Calculated properties

Within rev-vdW-DF2, the elementary step cyclo[C(CH2CH3)(SiI2)CHCHCHCH]* → cyclo[C(CH2CH3)(SiI)CHCHCHCH]* + I* on the Co/Si-terminated CoSi2(110) surface is found to have a Si-I distance in the transition state (breaking bond) of 2.91 Å, a magnitude of the transition state's imaginary frequency (rigid slab) of 23 cm-1, a net Bader charge on the adsorbate in the transition state of -1.13 e and a zero-point correction to the forward barrier of -0.01 eV.

Within rev-vdW-DF2, the reaction SiH2I2* → SiH2I* + I* on Co/Si-terminated CoSi(100) precovered with 3.2 Me-amd per nm² (1.56 nm² cell, Me-amd: N,N'-dimethylacetamidinate) (remark: the layer has a lower arrangement that the search missed; the saddle has no imaginary mode on a rigid slab; the saddle is mainly another motion than the bond's breaking) is found to have a Si-I distance in the transition state (breaking bond) of 2.57 Å, a net Bader charge on the adsorbate in the transition state of -0.10 e and a zero-point correction to the forward barrier of -0.04 eV.